First-principles data

* SiMe3(NMe2) adsorbed on bare Al(111), coverage 0.91 per nm², intact: r2SCAN+rVV10 minimum N-Al distance between adsorbate N and surface Al 2.22 Å, largest change in Si-N bond length on adsorption 0.098 Å, largest change in C-N bond length on adsorption 0.039 Å, largest change in Si-C bond length on adsorption -0.012 Å
* reaction Ru(EtCp)* → Ru* + (EtCp)* on Ru(10-15): optB88-vdW//rev-vdW-DF2 (remark: the same calculation in rev-vdW-DF2 missed its lab check) activation energy from the adsorbed reactant 1.05 eV
* amorphous Si3N4 with 4.3 NH2 and 4.3 NH per nm², reaction N-H* + Ru(EtCp)2 → N-Ru(EtCp)* + EtCpH (Ru(EtCp)2 = bis(ethylcyclopentadienyl)ruthenium) at a full inhibitor layer of pivalic acid (bound by tBuCOOH + NH2* → C5H9O2* + NH3; 3.4 per nm²), 1.16 nm² cell, gas at 10 Pa: transition-state theory on optB88-vdW//r2SCAN+rVV10 (remark: not checked against measurements; a structure isn't fully relaxed; from a constrained structure, not a true saddle; its edge-sharing tetrahedra may be unusually reactive; one patch of a glass that a learned potential made; the final products' energy is unknown; the slab has a lower form; with estimated vibrations) log₁₀ of the net reaction rate per surface site (s⁻¹) at 150 °C, side reactions ignored -107.5, log₁₀ of the net reaction rate per surface site (s⁻¹) at 250 °C, side reactions ignored -87.2, log₁₀ of the net reaction rate per surface site (s⁻¹) at 350 °C, side reactions ignored -73.4
* gaseous MoMeF3, name: trifluoro(methyl)molybdenum: ωB97M-V//ωB97X-D3(BJ) (remark: the singlet is spin-contaminated, so the true gap is probably about twice this) ΔE$_{elec}$(singlet − triplet) 0.39 eV
* isolated Ar⁰–Br⁰ atom pair, collision: head-on, energy: CM frame, electronic state: lowest found: scalar-relativistic r2SCAN (remark: not checked against measurements) internuclear separation at closest approach for E = 1000 eV 0.532 Å, internuclear separation at closest approach for E = 3000 eV 0.3578 Å
* monoclinic HfO2 (space group P21/c), Ce on Hf's site: r2SCAN with HSE06 band edges (remark: such peaks were too low in GaN; not checked against measurements) PL peak position for radiative hole capture by the -1 charge state 2.82 eV
* first transition state in the aqueous cleavage of the B-N bond of B(OH)2-NHBH2 (a cluster model of boron nitride) by acid hydrolysis with H3O⁺, 3 further explicit waters, etchant at 1 mol/L, associative path; at this point: B-O forms: ωB97M-V/SMD//B3LYP-D4 Wiberg bond order between the central B and the leaving N 0.88, IAO charge on the central B atom 0.89 e, IAO atomic charge on the departing N atom -0.81 e, WBI(B–O, forming) 0.31
* the intermediate in the aqueous oxidation of the Si-Si bond of SiH(GeH3)2-SiH3 (a cluster model of SiGe) by HO2⁻, 3 further explicit waters, etchant at 1 mol/L, multistep oxidation; at this point: with the bond whole: ωB97M-V/SMD//B3LYP-D4 Wiberg bond order (WBO) of the silicon–silicon bond to the leaving group 0.92, IAO charge on the central Si atom 0.06 e, IAO atomic charge on the departing Si atom 0.54 e
* Si(100)-(2×1) surface with all dimers doubly occupied by Cl (one per dimer atom), recoil ejection of Cl from the surface, kick 25° from the outward normal at a random open azimuth to the Cl atom, which has 1 Cl-Si bond to the surface and is outermost, 1.18 nm² cell at 0 K, one trajectory after a recoil of 5.119 eV: r2SCAN molecular dynamics height gained by the chlorine atom after 12.07 fs 0.54 Å, height gained by the chlorine atom after 25.04 fs 1.02 Å, height gained by the chlorine atom after 44.82 fs 1.57 Å, height gained by the chlorine atom after 67.36 fs 2.04 Å, height gained by the chlorine atom after 95.19 fs 2.52 Å
* H-transfer step from adsorbed CHOH to the Co(0001) surface, CHOH* → HCO* + H*: harmonic transition-state theory on r2SCAN+rVV10//rev-vdW-DF2 (remark: the same calculation in rev-vdW-DF2 missed its lab check on barriers) 200 °C forward rate constant, log10(k/s⁻¹) 7.4, 300 °C forward rate constant, log10(k/s⁻¹) 8.4, 400 °C forward rate constant, log10(k/s⁻¹) 9.2, log10 of the reverse rate constant in s⁻¹ at 300 °C, per site at unit coverages 2.2
* AlHCl(ads) → AlCl(ads) + H(ads) on NiAl(110) with mixed Al/Ni termination: harmonic transition-state theory on r2SCAN+rVV10//rev-vdW-DF2 (remark: the same calculation in rev-vdW-DF2 missed its lab check on barriers) 200 °C forward rate constant, log10(k/s⁻¹) 12.8, 300 °C forward rate constant, log10(k/s⁻¹) 12.9, 400 °C forward rate constant, log10(k/s⁻¹) 12.9, log10 of the reverse rate constant in s⁻¹ at 300 °C, per site at unit coverages 11.0
* amorphous In-Y oxide (In:Y = 5:1): r2SCAN (remark: a learned potential made the glass; not checked against measurements) fraction of O atoms with coordination number 3 17 %, fraction of O atoms with coordination number 4 80 %, fraction of O atoms with coordination number 5 2 %
* t-Hf$_{0.5}$Zr$_{0.5}$O$_{2}$:Sc (P42/nmc) with 6.25% Sc on the cation sublattice and 1.56% charge-compensating V_O on the O sublattice, zero stress, one Hf$_{15}$Zr$_{15}$Sc$_{2}$O$_{63}$ special quasirandom structure (SQS): r2SCAN+rVV10 (remark: not checked against measurements) min(a$_{pc}$, b$_{pc}$, c$_{pc}$) 5.063 Å, intermediate pseudo-cubic cell parameter 5.064 Å, largest of the three pseudocubic cell lengths 5.163 Å
* lone Ti atom on a free-standing graphene membrane with a divacancy, 4 of its perimeter carbon atoms being replaced by O, in its most strongly bound position: r2SCAN+rVV10 (remark: a lower state that displaces an atom of the sheet isn't counted) out-of-plane distance from the centre plane of the sheet 0.01 Å, Q$_{B}$(Ti) 1.94 e, Hirshfeld moment on Ti 0.00 μB, total spin moment M$_{tot}$ 0 μB, minimum Ti–O distance 1.90 Å, minimum Ti–C distance 1.94 Å
* gas-phase dissociation TiMeF → TiF + CH3: CCSD(T)//ωB97X-D3(BJ) (remark: not checked against measurements) BDE at 0 K 2.85 eV
* nitrogen incorporated in place of oxygen in an amorphous In-Ga-O network (In-to-Ga ratio of 1 to 1), at an O site with original bond lengths of 1.88 and 1.93 Å (Ga–O) and 2.17 Å (In–O): HSE06 (remark: a learned potential made the glass; not checked against measurements, and a related check on crystals missed; one site in one model) reaction energy ΔE for V_O (charge 0) + ½N$_{2}$ → filled site (charge -1) with E$_{F}$ at the conduction band minimum (negative if favourable) 0.30 eV, reaction energy ΔE for V_O (charge +2) + ½N$_{2}$ → filled site (charge -1) with E$_{F}$ at the conduction band minimum (negative if favourable) 1.02 eV